{"compound": "Ba2IrO3N", "space_group": "Immm, No. 71", "method": "r²SCAN", "shear modulus G [GPa]": 65, "E [GPa]": 166}